orthorhombic YReCo (No. 74) by r2SCAN (remark: with spin-orbit coupling) → signed distance to the hull of all other phases (positive above) 91 meV atom⁻¹